Q: What does diffusion Monte Carlo on cohesion (with LDA's fixed nodes) give for zirconium(IV) nitride [C2/m]?
A: The diffusion Monte Carlo cohesive energy is 7.09 eV per atom.

Task: estimate the diffusion Monte Carlo on cohesion (with LDA's fixed nodes) result for B6Sb [R-3m].
Answer: diffusion Monte Carlo cohesive energy 5.55 eV per atom

Task: estimate the diffusion Monte Carlo on cohesion (with LDA's fixed nodes) result for phosphonium bromide [P4/nmm].
Answer: diffusion Monte Carlo cohesive energy 2.60 eV per atom

Q: What does diffusion Monte Carlo on cohesion (with LDA's fixed nodes) give for Rb$_{8}$C$_{2}$I$_{3}$Br$_{3}$ [R-3m]?
A: The diffusion Monte Carlo cohesive energy is 3.21 eV per atom.

Q: What does diffusion Monte Carlo on cohesion (with LDA's fixed nodes) give for alpha-Sr3(PO4)2 [R-3m]?
A: The diffusion Monte Carlo cohesive energy is 5.83 eV per atom.

Task: estimate the diffusion Monte Carlo on cohesion (with LDA's fixed nodes) result for orthorhombic silicon phosphide [Cmc2$_{1}$].
Answer: diffusion Monte Carlo cohesive energy 4.17 eV per atom

Task: estimate the diffusion Monte Carlo on cohesion (with LDA's fixed nodes) result for phosphenic fluoride [P2$_{1}$].
Answer: diffusion Monte Carlo cohesive energy 4.84 eV per atom

Q: What does diffusion Monte Carlo on cohesion (with LDA's fixed nodes) give for Cl$_{2}$O$_{5}$F$_{2}$ [P2$_{1}$2$_{1}$2$_{1}$]?
A: The diffusion Monte Carlo cohesive energy is 1.99 eV per atom.

Q: What does diffusion Monte Carlo on cohesion (with LDA's fixed nodes) give for AlSi2C2N [Cmc21]?
A: The diffusion Monte Carlo cohesive energy is 6.21 eV per atom.

Q: What does diffusion Monte Carlo on cohesion (with LDA's fixed nodes) give for Cs$_{7}$CNI$_{6}$ [R3]?
A: The diffusion Monte Carlo cohesive energy is 3.27 eV per atom.

Task: estimate the diffusion Monte Carlo on cohesion (with LDA's fixed nodes) result for aluminum orthoborate [C2/c].
Answer: diffusion Monte Carlo cohesive energy 6.59 eV per atom

Task: estimate the diffusion Monte Carlo on cohesion (with LDA's fixed nodes) result for BP$_{3}$O$_{6}$N$_{2}$ [C2].
Answer: diffusion Monte Carlo cohesive energy 5.41 eV per atom

Q: What does diffusion Monte Carlo on cohesion (with LDA's fixed nodes) give for Si2B11P [Cm]?
A: The diffusion Monte Carlo cohesive energy is 5.81 eV per atom.

Q: What does diffusion Monte Carlo on cohesion (with LDA's fixed nodes) give for Cs3SI [Cmcm]?
A: The diffusion Monte Carlo cohesive energy is 2.75 eV per atom.

Task: estimate the diffusion Monte Carlo on cohesion (with LDA's fixed nodes) result for C5A3 (pentacalcium trialuminate).
Answer: diffusion Monte Carlo cohesive energy 6.14 eV per atom

Q: What does diffusion Monte Carlo on cohesion (with LDA's fixed nodes) give for B1 calcium telluride?
A: The diffusion Monte Carlo cohesive energy is 4.05 eV per atom.
Experimentally, CaTe (Fm-3m) has a cohesive energy of 662 kJ/mol (heats of formation).